Task: estimate the WC result for CGe$_{3}$Si$_{6}$ (space group Cm, no. 8) (remark: doubtful: it includes the strain energy of another functional's geometry).
Answer: formation energy per atom 0.2 eV per atom